At the r2SCAN level, FeMnLiO₄ (Imma) shows a volume of 10.0 Å³/atom.
According to r2SCAN, Y4RhGa3 (Pmm2) has a volume of 23.2 Å³/atom.
At the r2SCAN level, the C40 NbSi₂ (11-21) surface (P6₂22) shows a surface energy of 2.04 J/m2.
At the r²SCAN+rVV10 level, Sn₅Se₇ (C2/m) shows a density of 5.94 g/cm³, an energy above competing phases of 28 meV/atom, a cohesive energy of 3.45 eV/atom and a states at Fermi level of 0.19 per eV per atom.
At the r²SCAN+DMFT at 600 K with a fixed double counting, paramagnetic, from the conductivity under 0.5 eV level, Heusler GaMnCo₂ (Fm-3m) shows a plasma energy of the conductivity under 0.5 eV by DMFT of 3.16 eV.
At the PBE0 level, BaRb₂O₂ (Pbcn) shows a theoretical least direct gap of 3.29 eV, a theoretical band gap with spin-orbit coupling of 3.28 eV, a density of 4.36 g/cm³ and an energy above competing phases of 25 meV/atom.
According to HSE06, Ho2InTe (Cmcm) (remark: 4f levels left out) has a theoretical band gap of 0.00 eV.
At the r2SCAN level, the (011) surface of KSr2BiO5 (Immm) shows a surface energy of 0.66 J/m2.
According to derived from perturbation theory for the dielectric response (r²SCAN), BiSbTeSe₂ (R3m) has a largest principal refractive index of 4.96 and a mean Born charge of Bi of 4.77 e.
According to HSE06, on the structure from r²SCAN, WMn₃O₆ (R-3) has an electronic permittivity of 4.93.
At the r2SCAN level, Ir₃Tc (P6₃/mmc) shows a spin polarisation of the current, negative for the minority spin of 0.00 %, a lowest plasma frequency of any direction of 6.57 eV, a highest plasma frequency of any direction of 7.09 eV, a resistivity times mean free path of 6.2 10⁻¹⁶ Ω m², a resistivity times mean free path, along the best axis of 5.2 10⁻¹⁶ Ω m² and a resistivity times mean free path, along the worst axis of 6.8 10⁻¹⁶ Ω m².
At the r2SCAN level, ZrY₃O (Pm-3m) shows a shear modulus of 40 GPa and a Young's modulus of 102 GPa.
At the HSE06 level, SeF₆ (R-3) shows a theoretical band gap of 7.05 eV.
At the G0W0@r²SCAN, with spin-orbit coupling where it matters, at 300 K level, Ta₂Bi₂CaO₉ (I4/mmm) (start: r²SCAN, carriers: holes) shows a density-of-states mass of the holes by G0W0 of 9.38 mₑ.
According to HSE06, CdPo (F-43m) has a theoretical least direct gap of 0.18 eV and a theoretical band gap with spin-orbit coupling of 0.00 eV.
According to r2SCAN, the Cr₂SiO₄ (131) surface (Fddd) has a surface energy of 1.10 J/m2.
At the r2SCAN level, the Zn₂CdS₃ (101) surface (Cc) shows a surface energy of 0.51 J/m2.
According to r2SCAN, the Zr₇Ba₂O₁₆ (11-23) surface (R-3) has an ionization energy of 6.24 eV.
According to a fit to the RPA's screening (on r²SCAN's bands), wurtzite-stannite HgCu₂GeS₄ (Pmn2₁) has an inverse range of the screening of 1.26 Å⁻¹.
According to r²SCAN+rVV10, ordered Hf₀.₅Zr₀.₅S (R-3m) has a formation energy of -1.46 eV/atom.
At the phonons at Γ and the response to a field (r²SCAN) level, GaLaSe₂ (Pm) shows a static permittivity, as AMSET was given it of 21.2 and a polar phonon's effective energy of 23 meV.
At the r2SCAN level, Pt₃Mg₂O₈ (R-3m) shows a lattice thermal conductivity in its best direction at 300 K by the Boltzmann equation in r2SCAN of 26.53 W/(m K).
According to r2SCAN, Al₂CaO₄ (P2₁/c) (temperature: 300) has a share of the heat-carrying phonons' scattering that is by four-phonon collisions at 300 K by the Boltzmann equation in r2SCAN of 11.4 % and a free path beyond which half of the heat is carried at 300 K by the Boltzmann equation in r2SCAN of 16.3 nm.
At the r2SCAN level, alpha-Ta₂C (P-3m1) shows a product of λ and the phonons' mean square energy in r2SCAN of 250 meV² and a logarithmic mean energy of the phonons that couple in r2SCAN of 20.1 meV.
According to HSE06, BiCs₅O (Immm) has a complexity factor of the electrons in HSE06 of 0.9, an electron mass in HSE06, in the lightest direction of 0.19 mₑ, an electron mass in HSE06, in the heaviest direction of 0.21 mₑ, a least vertical distance from the electrons' band to the next, near its edge, in HSE06 of 1.3 eV, an assured complexity factor of the electrons in HSE06 of 0.9 and an assured density-of-states mass of the electrons in HSE06 of 0.19 mₑ.
According to r²SCAN+rVV10, harmonic, BiSb₃Se₆ (P2₁/m) has a lowest optical phonon at Γ (negative if imaginary) by r2SCAN of 17 cm⁻¹, a highest phonon at Γ without the LO shift by r2SCAN of 225 cm⁻¹, a lowest phonon among the waves that double the cell (negative if imaginary) by r2SCAN of 11 cm⁻¹, a most imaginary phonon (negative, or 0 if there is none) by r2SCAN of 0 cm⁻¹, a highest phonon by r2SCAN with dispersion forces of 229 cm⁻¹ and a mean phonon frequency by r2SCAN of 113 cm⁻¹.
According to r2SCAN, K2PtO2 (Immm) has a lattice thermal conductivity in its best direction at 300 K by the Boltzmann equation in r2SCAN of 31.68 W/(m K).
According to r²SCANh, of the electrons alone, at long wavelengths, Ca3In2O6 (Pmc21) has a birefringence of 0.049 and a refractive index of 1.930.
At the r2SCAN level, the SnSc₃B (310) surface (Pm-3m) shows a surface energy of 1.69 J/m2.
According to phonons at Γ and the response to a field (r²SCAN+rVV10), PbSc2Te4 (C2/m) has a static permittivity, as AMSET was given it of 28.3 and a polar phonon's effective energy of 19 meV.
According to phonons alone in PBEsol, at 300 K, Ti₂ScN₂ (Immm) has a mean free path of electrons at 300 K of 6.5 nm.
At the r2SCAN level, rock-salt MgS (Fm-3m) shows an electronic permittivity by r2SCAN of 4.90. In the lab, it shows an electronic permittivity of 5.11 (rock-salt).